DFT results

SnCrCs₂Cl₆ [I4/mmm, tetragonal] was studied in HSE06, where its site magnetic moment (max.) equals 3.48 μ_B, its magnetisation μ0M equals 0.15 T and its energy by which FM order is favored over the best competing order equals -1 meV per magnetic atom. Zr₂Cs₃Cl₉ [R3̄m, rhombohedral] was studied in r2SCAN+rVV10 (remark: the magnetic order is undecided), where its site magnetic moment (max.) equals 0.52 μ_B and its magnetisation μ0M equals 0.03 T. Chevrel phase Mo₆EuS₈ was studied in PBE, where its site magnetic moment (max.) equals 6.60 μ_B, its magnetisation μ0M equals 0.27 T, its Fermi-level spin polarization magnitude equals 33 % and its energy by which FM order is favored over the best competing order equals 1 meV per magnetic atom. Mo₂Gd₅O₁₂ [C2/m, monoclinic] was studied in PBE, where its site magnetic moment (max.) equals 6.80 μ_B, its magnetisation μ0M equals 0.00 T and its energy by which FM order is favored over the best competing order equals -6 meV per magnetic atom.